{"compound": "Cu2MgO4", "space_group": "R3m", "method": "r2SCAN meta-GGA", "Pugh's ductility index (B/G)": 3.06, "longitudinal speed of sound [km s⁻¹]": 6.94, "transverse acoustic velocity [km s⁻¹]": 3.31, "Debye velocity [km s⁻¹]": 3.72, "characteristic Debye temperature Θ [K]": 513, "minimum lattice thermal conductivity [W m-1 K-1]": 1.6}
{"compound": "SrZnO2", "space_group": "R-3m, No. 166", "method": "r2SCAN meta-GGA", "Pugh's ductility index (B/G)": 4.74, "longitudinal speed of sound [km s⁻¹]": 4.52, "transverse acoustic velocity [km s⁻¹]": 1.84, "Debye velocity [km s⁻¹]": 2.08, "characteristic Debye temperature Θ [K]": 233, "minimum lattice thermal conductivity [W m-1 K-1]": 0.65}